First-principles data

1. 4H-silicon carbide, substitutional Ti impurity at the C site (Ti_{C}), Wyckoff position 2b, coordinated by 4 Si at an average distance of 1.88 Å, chemical potentials referenced to the elemental phases (Δμi = 0): r²SCAN with HSE06 band edges (remark: not converged with the cell's size; not checked against measurements) formation energy with Fermi level in mid gap 6.68 eV, most stable charge with Fermi level in mid gap 2 e
2. tetragonal perovskite barium titanate, As interstitial defect (As_{i}), Δμi = 0 for all elements, relative to the elemental phases: rev-vdW-DF2 with HSE06 band edges (remark: the perfect host is probably unstable at 0 K; a lower state may be missing; not checked against measurements) formation energy with Fermi level in mid gap 3.37 eV, most stable charge with Fermi level in mid gap 3 e
3. indium arsenide, substitutional Mn impurity at the In site (Mn_{In}), Δμi = 0 for all elements, relative to the elemental phases: DFT-HSE06 (remark: a hybrid suits this metal reservoir poorly; not checked against measurements) formation energy with Fermi level in mid gap 0.06 eV, most stable charge with Fermi level in mid gap -1 e, formation energy with Fermi level at valence band top (charge 0) 0.14 eV, formation energy with Fermi level at valence band top (charge -1) 0.27 eV
4. zinc oxide, substitutional Li impurity at the Zn site (Li_{Zn}), Δμi = 0 for all elements, relative to the elemental phases: r²SCAN with HSE06 band edges (remark: not checked against measurements) formation energy with Fermi level in mid gap 0.53 eV, most stable charge with Fermi level in mid gap -1 e
5. bixbyite indium oxide (space group Ia-3), Na interstitial defect (Na_{i}), Δμi = 0 for all elements, relative to the elemental phases: DFT-HSE06 (remark: a lower state may be missing; not checked against measurements) formation energy with Fermi level in mid gap -0.73 eV, most stable charge with Fermi level in mid gap 1 e, formation energy with Fermi level at valence band top (charge +1) -2.03 eV
6. α-alumina (space group R-3c), Zn interstitial defect (Zn_{i}), Δμi = 0 for all elements, relative to the elemental phases: DFT-HSE06 (remark: a lower state may be missing; not checked against measurements) formation energy with Fermi level in mid gap 5.42 eV, most stable charge with Fermi level in mid gap 2 e, formation energy with Fermi level at valence band top (charge +2) -2.69 eV, formation energy with Fermi level at valence band top (charge 0) 10.46 eV, formation energy with Fermi level at valence band top (charge -2) 25.60 eV
7. beta-MoSi2 (space group P6222), interstitial P, with the pure elements as reservoirs: DFT-HSE06 (remark: an unsure finite-size correction; a lower state may be missing; not checked against measurements) formation energy with Fermi level in mid gap 6.81 eV, most stable charge with Fermi level in mid gap -1 e, formation energy with Fermi level at valence band top (charge -1) 7.08 eV
8. Al7BN8 (space group Cm), substitutional In impurity at the Al site (In_{Al}), ordered alloy, 4b site with 4 N nearest neighbors at an average distance of 1.90 Å, chemical potentials set to those of the pure elements: rev-vdW-DF2 with HSE06 band edges (remark: not checked against measurements) formation energy with Fermi level in mid gap 3.74 eV, most stable charge with Fermi level in mid gap 0.00 e
9. rhombohedral LaAlO3 (space group R-3c), Sn on Al's site, with the pure elements as reservoirs: r²SCAN with HSE06 band edges (remark: not checked against measurements) formation energy with Fermi level in mid gap 4.98 eV, most stable charge with Fermi level in mid gap 1 e
10. ferroelectric lithium tantalate, substitutional Ti impurity at the Ta site (Ti_{Ta}), Δμi = 0 for all elements, relative to the elemental phases: DFT-HSE06 (remark: a hybrid suits this metal reservoir poorly; not checked against measurements) formation energy with Fermi level in mid gap 0.79 eV, most stable charge with Fermi level in mid gap -1 e, formation energy with Fermi level at valence band top (charge -1) 3.54 eV, formation energy with Fermi level at valence band top (charge -2) 8.25 eV
11. wurtzite GaN (space group P63mc), interstitial Li, with the pure elements as reservoirs: DFT-HSE06 (remark: a lower state may be missing; not checked against measurements) formation energy with Fermi level in mid gap 0.29 eV, most stable charge with Fermi level in mid gap 1 e, formation energy with Fermi level at valence band top (charge +1) -1.32 eV
12. zinc-blende InSb (space group F-43m), interstitial Mo, with the pure elements as reservoirs: rev-vdW-DF2 with HSE06 band edges (remark: an unsure finite-size correction; a lower state may be missing; not checked against measurements) formation energy with Fermi level in mid gap 3.64 eV, most stable charge with Fermi level in mid gap 2 e
13. cubic boron phosphide, Na interstitial defect (Na_{i}), Δμi = 0 for all elements, relative to the elemental phases: rev-vdW-DF2 with HSE06 band edges (remark: a lower state may be missing; not checked against measurements) formation energy with Fermi level in mid gap 5.33 eV, most stable charge with Fermi level in mid gap 1 e
14. BN (space group F-43m), interstitial Cr, with the pure elements as reservoirs: DFT-HSE06 (remark: a lower state may be missing; a hybrid suits this metal reservoir poorly; not checked against measurements) formation energy with Fermi level in mid gap 13.30 eV, most stable charge with Fermi level in mid gap 1 e, formation energy with Fermi level at valence band top (charge +3) 8.84 eV, formation energy with Fermi level at valence band top (charge +2) 8.95 eV, formation energy with Fermi level at valence band top (charge +1) 10.41 eV, formation energy with Fermi level at valence band top (charge 0) 13.40 eV
15. tungstenite (tungsten disulfide) (space group P6_3/mmc), substitutional K impurity at the W site (K_{W}), Δμi = 0 for all elements, relative to the elemental phases: r²SCAN+rVV10 with HSE06 band edges (remark: not converged with the cell's size; not checked against measurements) formation energy with Fermi level in mid gap 6.62 eV, most stable charge with Fermi level in mid gap -1 e
16. germanium, substitutional C (C_{Ge}), Δμi = 0 for all elements, relative to the elemental phases: r²SCAN with HSE06 band edges (remark: an unsure finite-size correction; not checked against measurements) formation energy with Fermi level in mid gap 2.58 eV, most stable charge with Fermi level in mid gap 0.00 e